DFT results

Pt3CuAs8 in R-3, rhombohedral was studied in r²SCAN+rVV10, where its computed band-gap energy equals 0.00 eV. Fe12CoGe3 in Pm-3m, cubic was studied in r2SCAN meta-GGA, where its enthalpy of formation equals -0.03 eV per atom.